Simulation summary

Calculations on the 180° domain wall on (010) in polar orthorhombic (Pca21) Zr0.821Ti0.179O2 (opposite tetragonal pattern on the two sides, polar layers in registry, local Pbca structure, one random alloy configuration, 168-site supercell) with LDA on r²SCAN+rVV10 geometries (remark: not checked against measurements) yield a DW energy of -1 mJ/m².